Calculated properties

| Formula | Space group | System | Functional | Result |
|---|---|---|---|---|
| Cd12 Cr1 Hg11 O24 | Cm | - | HSE | computed E_gap 1.21 eV |
| SrFeTeO6 | C2 | - | r²SCAN+rVV10 | enthalpy of formation -1.85 eV atom⁻¹ |
| silver bismuth tungstate | C2/m | neutral vacant O site, O-rich | r²SCAN | E_f 4.28 eV |
| Cu1 Dy1 In1 | P-62m | - | r²SCAN | enthalpy of formation -0.51 eV atom⁻¹ |